Calculated properties

Task: estimate the HISS result for Cr substituting for Si in 4H-SiC (at the k site of Si, total magnetic moment 3 μ_B for q = -1 and 4 μ_B for q = -2) (remark: such values missed their lab check).
Answer: E_rel (q = -1, from the q = -2 geometry) 0.41 eV, Huang–Rhys factor on the q = -1 potential energy surface, starting from the q = -2 structure 5.0, effective phonon energy ħΩ in charge state -1, along the -1/-2 configuration coordinate 75 meV, E_rel (q = -2, from the q = -1 geometry) 0.40 eV, Huang–Rhys factor on the q = -2 potential energy surface, starting from the q = -1 structure 5.0 and effective phonon energy ħΩ in charge state -2, along the -1/-2 configuration coordinate 73 meV

Q: What does HISS give for a complex of a vacant Ga site and B substituting for Ga in GaN (net magnetization 1 μB (q = +2), 0 μB (q = +1), metastable geometry for q = +1) (remark: the same atoms are lower as another defect; the spin is unsure; may be a broken-symmetry spin state; such values missed their lab check)?
A: The E_rel (q = +2, from the q = +1 geometry) is 0.75 eV, the Huang–Rhys factor on the q = +2 potential energy surface, starting from the q = +1 structure is 18, the effective phonon energy ħΩ in charge state +2, along the +2/+1 configuration coordinate is 36 meV, the E_rel (q = +1, from the q = +2 geometry) is 0.75 eV, the Huang–Rhys factor on the q = +1 potential energy surface, starting from the q = +2 structure is 18 and the effective phonon energy ħΩ in charge state +1, along the +2/+1 configuration coordinate is 37 meV.